r²SCAN+rVV10 with HSE06 band edges run on WC(10-10) (P-6m2)/Bi12GeO20(110) (I23) Schottky contact (remark: this method failed a lab check: a barrier's change between two metals on one substrate) finished: n-type Schottky barrier = 2.34 eV, p-type Schottky barrier = 1.03 eV
HSE06 + SOC run on AlP–GaP heterointerface, coherently strained to (001)-oriented GaAs0.5625P0.4375 finished: conduction band step from AlP to GaP = 0.432 eV, valence band step from GaP to AlP = -0.630 eV, theoretical band gap E_g of AlP = 2.07 eV, theoretical band gap E_g of GaP = 1.87 eV; vs observed: the interface of AlP with GaP (zincblende): valence band offset 0.55 eV (GaP's edge is the higher)
r²SCAN+rVV10 run on Mo(100) (Im-3m)/SrTiN2(001) (P4/nmm) interface finished: shortest interfacial contact distance = 1.93 Å, interface dipole potential = 2.78 eV
r²SCAN+rVV10 with HSE06 band edges run on monolayer ZrSe3 on Cr(110) (remark: the sheet didn't stay whole; this method failed a lab check: a barrier's change between two contacts, against spectra) finished: n-type Schottky barrier = 0.153 eV, p-type Schottky barrier = 1.07 eV
r²SCAN+rVV10 run on Au(110) (Fm-3m)/TlAsS2(10-1) (P21/c) interface, fit 3 finished: shortest interfacial contact distance = 2.38 Å, interface dipole potential = 0.971 eV
r²SCAN+rVV10 with HSE06 band edges run on RbHgF3(110) (Pm-3m) on CuGaSe2(110) (I-42d) finished: valence band step from CuGaSe2 to RbHgF3 = -1.56 eV, conduction band step from CuGaSe2 to RbHgF3 = -0.698 eV
r²SCAN+rVV10 with HSE06 band edges run on CdS(110) (F-43m) on Ge(100) (Fd-3m), fit 2 finished: valence band step from Ge to CdS = -1.83 eV, conduction band step from Ge to CdS = -0.393 eV; vs observed: the interface of Ge with CdS: valence band offset 1.73 eV (Ge's edge is the higher), conduction band offset 0 eV (in size, amorphous Ge on cleaved CdS, photoemission)
r²SCAN+rVV10 run on NbP(101) (I41md)/Ag2SO4(011) (Fddd) interface finished: shortest interfacial contact distance = 2.19 Å, interface dipole potential = 0.133 eV
r²SCAN+rVV10 run on Pmmn CuTe(001) on 6H SiC(0001)B finished: shortest interfacial contact distance = 2.64 Å, interface dipole potential = -0.610 eV
r²SCAN run on copper scandium sulfide CuScS2 (space group P3m1) finished: bulk modulus = 91 GPa
r²SCAN+rVV10 run on Th3N4(0001) (R-3m)/Ta3N5(001) (Cmcm) interface finished: interfacial work of separation = 2.52 J m⁻², shortest interfacial contact distance = 1.93 Å, interface dipole potential = 0.313 eV
a dielectric-dependent hybrid + SOC run on β-(Al0.25Ga0.75)2O3–β-Al0.75In0.5Ga0.75O3 heterointerface, coherently strained to (001)-oriented β-Ga2O3 (remark: this method failed a lab check: barrier for holes) finished: valence band step from β-Al0.75In0.5Ga0.75O3 to β-(Al0.25Ga0.75)2O3 = -0.0895 eV